Calculations on tetragonal ZrO2:Ba,Mo (P42/nmc, 3.12% Ba and 3.12% Mo relative to all cations) (zero pressure, one Zr30BaMoO64 SQS) with r2SCAN+rVV10 (remark: not checked against measurements) yield a bulk modulus (Voigt–Reuss–Hill average) of 179 GPa and a G_VRH of 59 GPa. With PBEsol, we obtain for ZrO2 (polar orthorhombic, Pca2_1) co-doped with Y on 3.12% and Gd on 3.12% of cation sites, with charge-compensating vacancies on 1.56% of the O sublattice (zero pressure, one Zr30YGdO63 SQS) (remark: not checked against measurements) a bulk modulus (Voigt–Reuss–Hill average) of 201 GPa and a G_VRH of 95 GPa.